Calculated properties

r²SCAN predicts that hexagonal Ca2 La1 Zn6 [P6/mmm, #191] has a DOS at E_F of 0.66 per eV per atom.
r²SCAN gives tetragonal Ag1 Al6 Ba1 [P4/mmm, #123] a DOS at E_F of 0.29 per eV per atom.
r²SCAN gives ScCo3Ge2 [C2/m] a DOS at E_F of 0.42 per eV per atom.
r²SCAN predicts that ZrTaAl4 [F-43m] has a DOS at E_F of 0.37 per eV per atom.
r2SCAN+rVV10 predicts that orthorhombic Ba3 Bi5 [Fdd2, #43] has a DOS at E_F of 0.38 per eV per atom.
r²SCAN gives Pd3Pb [Pm-3m] a DOS at E_F of 0.17 per eV per atom.
r²SCAN predicts that orthorhombic Ru1 Si1 [Immm, #71] has a DOS at E_F of 0.38 per eV per atom.
r²SCAN predicts that cubic Rh7 Sc1 [Fm-3m, #225] has a DOS at E_F of 0.85 per eV per atom.
r²SCAN predicts that tetragonal Mg1 Ni15 Sn4 [P4/mmm, #123] has a DOS at E_F of 0.59 per eV per atom.
r²SCAN predicts that Mn3Ni2Si [Fd-3m] has a DOS at E_F of 0.53 per eV per atom.
r²SCAN predicts that Pt5P2 [C2/c] has a DOS at E_F of 0.40 per eV per atom.
r2SCAN+rVV10 predicts that orthorhombic Sc1 Te2 [Cmcm, #63] has a DOS at E_F of 0.19 per eV per atom.
r²SCAN gives tetragonal Au3 Ge4 Pt1 Sr2 [P-4m2, #115] a DOS at E_F of 0.45 per eV per atom.
r²SCAN gives tetragonal Hf2 Ni2 Zr1 [P4/mbm, #127] a DOS at E_F of 0.88 per eV per atom.
r²SCAN predicts that SrCuIn6 [P4/mmm] has a DOS at E_F of 0.24 per eV per atom.
r²SCAN predicts that orthorhombic Co3 Ga16 [Ccce, #68] has a DOS at E_F of 0.21 per eV per atom.
r²SCAN gives tetragonal Hf2 Mn1 Ni9 [P4/mmm, #123] a DOS at E_F of 0.39 per eV per atom.
r²SCAN gives ZrPdAu2 [Pmmn] a DOS at E_F of 0.43 per eV per atom.
r²SCAN predicts that Sr2Rh3Sb2 [C2/m] has a DOS at E_F of 0.54 per eV per atom.
r²SCAN predicts that monoclinic Ca1 Co3 P2 [C2/m, #12] has a DOS at E_F of 0.34 per eV per atom.
r²SCAN gives orthorhombic As1 S2 Y3 [Immm, #71] a DOS at E_F of 0.38 per eV per atom.
r²SCAN predicts that trigonal C1 Ge6 Ti10 [P-31m, #162] has a DOS at E_F of 0.51 per eV per atom.
r²SCAN gives rhombohedral Ag2 La2 Zn15 [R-3m, #166] a DOS at E_F of 0.37 per eV per atom.
r²SCAN gives orthorhombic Al2 Ba1 Rh1 [Pnma, #62] a DOS at E_F of 0.65 per eV per atom.
r²SCAN predicts that tetragonal Al1 Mg3 Pd12 [P4/mmm, #123] has a DOS at E_F of 0.88 per eV per atom.
r²SCAN predicts that cubic Cu3 Se4 W1 [P-43m, #215] has a DOS at E_F of 0.54 per eV per atom.
r²SCAN gives tetragonal Al2 Ru1 [I4/mmm, #139] a DOS at E_F of 0.035 per eV per atom.
r²SCAN predicts that orthorhombic Bi1 Ni5 Y12 [Immm, #71] has a DOS at E_F of 0.84 per eV per atom.
r²SCAN predicts that tetragonal Cu4 La1 Rh2 [I4/mmm, #139] has a DOS at E_F of 0.40 per eV per atom.
r²SCAN gives monoclinic Ba1 Ca1 Ga1 Ge1 N1 [P2_1/m, #11] a DOS at E_F of 0.016 per eV per atom.
r²SCAN predicts that cubic Cu1 Mn1 Ni1 Zn1 [F-43m, #216] has a DOS at E_F of 0.49 per eV per atom.
r²SCAN gives hexagonal Cu1 In3 Y8 [P6_3mc, #186] a DOS at E_F of 0.76 per eV per atom.